First-principles data

crystal  case  functional  ionization energy [eV]
ordered W₀.₅Mo₀.₅SSe  2D form, +0.75% in-plane biaxial strain  DFT (LDA)  5.69
WSe₂  2D form  LAK  5.27